GGA-PBEsol run on Cu (space group Fm-3m, #225), ordered Cd-for-Cu substitution (1 per 16 Cu sites), neutral Cu15Cd cell of symmetry Im-3m finished: average cell edge a reduced to the host unit cell = 3.615 angstrom
GGA-PBEsol run on InP (space group F-43m), ordered alloy with Mn on 1 of 8 In sites, neutral In7MnP8 cell of symmetry F-43m finished: average cell edge a reduced to the host unit cell = 5.812 angstrom
GGA-PBEsol run on W (space group Im-3m, #229), ordered As-for-W substitution (1 per 16 W sites), neutral W15As cell of symmetry Pm-3m finished: average cell edge a reduced to the host unit cell = 3.148 angstrom
RPBE run on Si (space group Fd-3m, #227), ordered N-for-Si substitution (1 per 16 Si sites), neutral Si15N cell of symmetry R3m finished: average cell edge a reduced to the host unit cell = 5.406 angstrom, mean interaxial angle α in the host-cell setting = 88.54 °, β, host cell mean = 88.54 °, mean cell angle γ of the host's cell = 88.54 °